Computed values

We ran DFT (r2SCAN) on Rb2Sn2O3 [Pnma] and found that its formation energy from the elements is -1.56 eV/atom. We ran HSE06 with spin-orbit coupling where it matters, at 300 K on Sr<sub>3</sub>Fe<sub>2</sub>O<sub>5</sub>Cl<sub>2</sub> [I4/mmm, #139] (carriers: holes) (remark: without spin-orbit coupling) and found that its HSE06 density-of-states hole mass m<sub>dh</sub> is 4.22 m0.